Simulation summary

1. C9H10NO9Sm (P-1): r2SCAN+rVV10 shortest H–O distance 0.97 Å, shortest N–H distance 1.03 Å, shortest H–C distance 1.08 Å, shortest C–O distance 1.24 Å, shortest N–C distance 1.36 Å, shortest C–C bond length 1.37 Å
2. Mg3IrSn3 (P63/mmc): r²SCAN shortest Ir–Sn distance 2.75 Å, shortest Mg–Ir distance 2.78 Å
3. Zr4C2Te (R-3m): r²SCAN shortest Zr–C distance 2.31 Å, shortest Zr–Te distance 2.98 Å
4. Ni6RhZn (Fmmm): r²SCAN shortest Ni–Ni bond length 2.40 Å, shortest Rh–Zn distance 2.52 Å
5. LiTiIrSi (F-43m): r²SCAN shortest Li–Si distance 2.58 Å, shortest Li–Ti distance 2.58 Å, shortest Ti–Ir distance 2.58 Å
6. SrPt2AlSn (P21/m): r²SCAN shortest Pt–Al distance 2.55 Å, shortest Pt–Sn distance 2.66 Å, shortest Sr–Pt distance 3.31 Å
7. La6PtBr10 (P-1): r2SCAN+rVV10 shortest La–Pt distance 2.83 Å, shortest La–Br distance 3.01 Å
8. Cs2LiVCl6 (P-3m1): r2SCAN+U+rVV10 shortest V–Cl distance 2.40 Å, shortest Li–Cl distance 2.51 Å, shortest Cs–Cl distance 3.57 Å
9. CrGeRuO6 (P42nm): r2SCAN+U shortest Ge–O distance 1.87 Å, shortest Ru–O distance 1.93 Å, shortest Cr–O distance 1.94 Å
10. PuHI2 (R3m): r2SCAN+rVV10 shortest Pu–H distance 2.35 Å, shortest Pu–I distance 3.18 Å
11. ScMgSn (P4/nmm): r²SCAN shortest Sc–Sn distance 2.93 Å, shortest Mg–Sn distance 2.96 Å
12. LiEuAsS3 (P2_1/c): r²SCAN shortest As–S distance 2.25 Å, shortest Li–S distance 2.49 Å, shortest Eu–S distance 2.94 Å
13. Mn6OF11 (C2): r2SCAN+U shortest Mn–O distance 1.84 Å, shortest Mn–F distance 2.04 Å
14. HoCuS2 (Pnma): r²SCAN shortest Cu–S distance 2.29 Å, shortest Ho–S distance 2.64 Å
15. Y4PdAl12 (Im-3m): r²SCAN shortest Pd–Al distance 2.52 Å, shortest Al–Al bond length 2.80 Å, shortest Y–Al distance 3.05 Å
16. La3Cu4Ge4 (Immm): r²SCAN shortest Cu–Cu bond length 2.46 Å, shortest Ge–Ge bond length 2.50 Å, shortest Cu–Ge distance 2.53 Å, shortest La–Ge distance 3.08 Å
17. LaV4Fe8 (I4/mmm): r²SCAN shortest Fe–Fe bond length 2.38 Å, shortest V–V bond length 2.45 Å, shortest La–Fe distance 3.13 Å
18. Sr5In2Bi6 (Pbam): r2SCAN+rVV10 shortest In–Bi distance 2.94 Å, shortest Bi–Bi bond length 3.04 Å, shortest Sr–Bi distance 3.35 Å
19. Pa2O4S (R-3m): r²SCAN shortest Pa–O distance 2.20 Å, shortest O–S distance 3.00 Å
20. CsLi2Cu2Br6 (C2/m): r2SCAN+U+rVV10 shortest Cu–Br distance 2.40 Å, shortest Li–Br distance 2.54 Å, shortest Cs–Br distance 3.57 Å
21. VRh5Pt6 (Immm): r²SCAN shortest Rh–Pt distance 2.65 Å, shortest Rh–Rh bond length 2.68 Å, shortest V–Rh distance 2.68 Å
22. K3Cu2Br7 (I4/mmm): r2SCAN+rVV10 shortest Cu–Br distance 2.51 Å, shortest K–Br distance 3.24 Å
23. Ag3TcI2F6 (P-1): r²SCAN shortest Tc–F distance 1.90 Å, shortest Ag–F distance 2.49 Å, shortest Ag–I distance 2.71 Å
24. RbTlI2 (P4/mmm): r2SCAN+rVV10 shortest Rb–I distance 3.69 Å, shortest Tl–I distance 3.69 Å